DFT results

monoclinic ordered HfTe₀.₂₅Se₀.₇₅ (C2, No. 5) was studied in r2SCAN, where its smallest first-neighbour distance of selenium equals 2.702 Å and its maximum first-shell bond length around selenium equals 2.777 Å.

monoclinic CaBiSe₂Br (C2/m, No. 12) was studied in r2SCAN, where its smallest first-neighbour distance of selenium equals 2.721 Å and its maximum first-shell bond length around selenium equals 3.172 Å.

Ag2ZnSiSSe3 (Cm) was studied in r2SCAN, where its smallest first-neighbour distance of selenium equals 2.239 Å and its maximum first-shell bond length around selenium equals 2.761 Å.

beta-Ga₂Se₃ (Cc, No. 9) was studied in r2SCAN, where its smallest first-neighbour distance of selenium equals 2.337 Å and its maximum first-shell bond length around selenium equals 2.470 Å.

Within HSE06+D3, As2Se3 (C2/m) is found to have a smallest first-neighbour distance of selenium of 2.403 Å and a maximum first-shell bond length around selenium of 2.859 Å.

monoclinic Sn₂MnSe₃S₃ (Cm, No. 8) was studied in r2SCAN+rVV10, where its smallest first-neighbour distance of selenium equals 2.519 Å and its maximum first-shell bond length around selenium equals 2.676 Å.

monoclinic AsSbSeTe₂ (C2, No. 5) was studied in PBEsol, where its smallest first-neighbour distance of selenium equals 2.423 Å and its maximum first-shell bond length around selenium equals 2.686 Å.

monoclinic ordered Pd₄Te₀.₅Se₀.₅ (C2, No. 5) was studied in r2SCAN, where its smallest first-neighbour distance of selenium equals 2.404 Å and its maximum first-shell bond length around selenium equals 2.668 Å.

Within r2SCAN+rVV10, monoclinic HfTaSeTe₃ (Pm, No. 6) is found to have a smallest first-neighbour distance of selenium of 2.624 Å and a maximum first-shell bond length around selenium of 2.644 Å.

Within HSE06, monoclinic ordered YAgSe₀.₇₅S₀.₂₅Te (Pm, No. 6) is found to have a smallest first-neighbour distance of selenium of 2.762 Å and a maximum first-shell bond length around selenium of 3.397 Å.

Within HSE06, monoclinic ordered Ba₀.₂Ca₀.₈Te₀.₆Se₀.₄ (Cm, No. 8) is found to have a smallest first-neighbour distance of selenium of 2.997 Å and a maximum first-shell bond length around selenium of 3.232 Å.

Within r2SCAN, Cu2SiSe3 (Cc) is found to have a smallest first-neighbour distance of selenium of 2.259 Å and a maximum first-shell bond length around selenium of 2.461 Å.

monoclinic Ag₂SiSe₃ (Cc, No. 9) was studied in PBEsol, where its smallest first-neighbour distance of selenium equals 2.244 Å and its maximum first-shell bond length around selenium equals 2.690 Å.

monoclinic RuSe₄ (C2/m, No. 12) was studied in r2SCAN+rVV10, where its smallest first-neighbour distance of selenium equals 2.423 Å and its maximum first-shell bond length around selenium equals 2.551 Å.

Within HSE06, Pb4Sn2S3Se3 (Cm) is found to have a smallest first-neighbour distance of selenium of 2.794 Å and a maximum first-shell bond length around selenium of 3.223 Å.

monoclinic ordered Y₂Se₀.₅Te₂.₅ (C2/m, No. 12) was studied in r2SCAN, where its smallest first-neighbour distance of selenium equals 3.057 Å and its maximum first-shell bond length around selenium equals 3.105 Å.

monoclinic CuSiS₂Se (C2/m, No. 12) was studied in r2SCAN+rVV10, where its smallest first-neighbour distance of selenium equals 2.277 Å and its maximum first-shell bond length around selenium equals 2.424 Å.

Mg2SnCdSe4 (C2/m) was studied in HSE06, where its smallest first-neighbour distance of selenium equals 2.733 Å and its maximum first-shell bond length around selenium equals 2.964 Å.

Within r2SCAN, monoclinic ordered Sb₃Te₀.₅Se₁.₅ (Pm, No. 6) is found to have a smallest first-neighbour distance of selenium of 2.810 Å and a maximum first-shell bond length around selenium of 3.720 Å.

monoclinic ordered GeSe₀.₅Te₀.₅ (Cm, No. 8) (under biaxial strain of -1.5% in the (001) plane) was studied in HSE06 (remark: doubtful: two programs disagree under PBEsol), where its smallest first-neighbour distance of selenium equals 2.639 Å and its maximum first-shell bond length around selenium equals 3.146 Å.

Within HSE06, LaAlTeSe (Pm) is found to have a smallest first-neighbour distance of selenium of 2.474 Å and a maximum first-shell bond length around selenium of 2.596 Å.

Within r2SCAN+rVV10, monoclinic ordered Zr₀.₅Ti₀.₅Se₁.₅Te₀.₅ (Cm, No. 8) is found to have a smallest first-neighbour distance of selenium of 2.559 Å and a maximum first-shell bond length around selenium of 2.680 Å.

Within HSE06, monoclinic Ag₂HfS₂Se (C2/m, No. 12) is found to have a smallest first-neighbour distance of selenium of 2.566 Å and a maximum first-shell bond length around selenium of 3.116 Å.

monoclinic ordered GeSe₀.₂₅Te₀.₇₅ (Cm, No. 8) was studied in HSE06, where its smallest first-neighbour distance of selenium equals 2.610 Å and its maximum first-shell bond length around selenium equals 2.658 Å.

Within r2SCAN+D3(BJ), monoclinic SeOCl₂ (P2₁/m, No. 11) is found to have a smallest first-neighbour distance of selenium of 1.610 Å and a maximum first-shell bond length around selenium of 1.610 Å.

HfZr2TaSe8 (P2/m) was studied in r2SCAN+D3(BJ), where its smallest first-neighbour distance of selenium equals 2.606 Å and its maximum first-shell bond length around selenium equals 2.700 Å.

monoclinic Hf₅PbSe₈ (C2/m, No. 12) was studied in r2SCAN+rVV10, where its smallest first-neighbour distance of selenium equals 2.622 Å and its maximum first-shell bond length around selenium equals 3.099 Å.